| Formula | Space group | Theory | Result |
|---|---|---|---|
| Cu1 Ga1 Te4 Zn2 | I-42m, #121 | Boltzmann equation in r2SCAN | coherence fraction κ_C/(κ_P + κ_C) at 300 K from r2SCAN BTE calculations 1.07 %; κ_L,max/κ_L,min at 300 K (r2SCAN, BTE) 1.01; worst-direction phonon thermal conductivity k_ph at 300 K (Boltzmann transport, r2SCAN) 12.13 W/(m K); average phonon linewidth-to-frequency ratio at 300 K from the Boltzmann transport equation with r2SCAN 1.00 %; avg. lattice thermal conductivity (LTC) at 300 K with the r2SCAN meta-GGA 12.22 W/(m K) |
| Ge1 I4 Sr4 | C2/m, #12 | Boltzmann equation in r2SCAN+rVV10 | coherence fraction κ_C/(κ_P + κ_C) at 300 K from r2SCAN BTE calculations 6.68 %; κ_L,max/κ_L,min at 300 K (r2SCAN, BTE) 2.10; worst-direction phonon thermal conductivity k_ph at 300 K (Boltzmann transport, r2SCAN) 0.75 W/(m K); average phonon linewidth-to-frequency ratio at 300 K from the Boltzmann transport equation with r2SCAN 2.27 %; mean phonon thermal conductivity κ_ph at 300 K calculated using r2SCAN with van der Waals corrections 1.21 W/(m K) |
| rock-salt strontium monotelluride | Fm-3m, #225 | Boltzmann equation in r2SCAN | coherence fraction κ_C/(κ_P + κ_C) at 300 K from r2SCAN BTE calculations 0.50 %; κ_L,max/κ_L,min at 300 K (r2SCAN, BTE) 1.00; worst-direction phonon thermal conductivity k_ph at 300 K (Boltzmann transport, r2SCAN) 9.94 W/(m K); average phonon linewidth-to-frequency ratio at 300 K from the Boltzmann transport equation with r2SCAN 0.90 %; r2SCAN BTE lattice thermal conductivity at 300 K, averaged over x, y and z 9.94 W/(m K); r2SCAN orientationally averaged lattice thermal conductivity κ_lat for 50 nm grains at 300 K 5.4 W/(m K) |
| In6 O13 Ti2 | R-3, #148 | Boltzmann equation in r2SCAN | coherence fraction κ_C/(κ_P + κ_C) at 300 K from r2SCAN BTE calculations 9.53 %; κ_L,max/κ_L,min at 300 K (r2SCAN, BTE) 1.02; worst-direction phonon thermal conductivity k_ph at 300 K (Boltzmann transport, r2SCAN) 4.66 W/(m K); average phonon linewidth-to-frequency ratio at 300 K from the Boltzmann transport equation with r2SCAN 2.26 %; avg. lattice thermal conductivity (LTC) at 300 K with the r2SCAN meta-GGA 4.71 W/(m K) |
| pyrochlore Lu2Ge2O7 | Fd-3m | Boltzmann equation in r2SCAN | coherence fraction κ_C/(κ_P + κ_C) at 300 K from r2SCAN BTE calculations 14.00 %; κ_L,max/κ_L,min at 300 K (r2SCAN, BTE) 1.00; worst-direction phonon thermal conductivity k_ph at 300 K (Boltzmann transport, r2SCAN) 4.51 W/(m K); mean fractional phonon linewidth ⟨Γ/ω⟩ at T = 300 K from r²SCAN 2.8 %; avg. lattice thermal conductivity (LTC) at 300 K with the r2SCAN meta-GGA 4.51 W/(m K) |
| Mg1 Te4 Zn3 | I-42m, #121 | Boltzmann equation in r2SCAN+rVV10 | coherence fraction κ_C/(κ_P + κ_C) at 300 K from r2SCAN BTE calculations 0.71 %; κ_L,max/κ_L,min at 300 K (r2SCAN, BTE) 1.03; worst-direction phonon thermal conductivity k_ph at 300 K (Boltzmann transport, r2SCAN) 12.75 W/(m K); average phonon linewidth-to-frequency ratio at 300 K from the Boltzmann transport equation with r2SCAN 1.03 %; r2SCAN BTE lattice thermal conductivity at 300 K, averaged over x, y and z 13.02 W/(m K) |
| Mn1 O4 Pd1 | P2_1/c, #14 | Boltzmann equation in r2SCAN | coherence fraction κ_C/(κ_P + κ_C) at 300 K from r2SCAN BTE calculations 0.84 %; average phonon linewidth-to-frequency ratio at 300 K from the Boltzmann transport equation with r2SCAN 0.67 % |
| Cd2 Te3 Zn1 | Cc, #9 | Boltzmann equation in r2SCAN+rVV10 | coherence fraction κ_C/(κ_P + κ_C) at 300 K from r2SCAN BTE calculations 3.06 %; κ_L,max/κ_L,min at 300 K (r2SCAN, BTE) 1.12; worst-direction phonon thermal conductivity k_ph at 300 K (Boltzmann transport, r2SCAN) 3.79 W/(m K); average phonon linewidth-to-frequency ratio at 300 K from the Boltzmann transport equation with r2SCAN 1.88 %; r2SCAN BTE lattice thermal conductivity at 300 K, averaged over x, y and z 3.95 W/(m K) |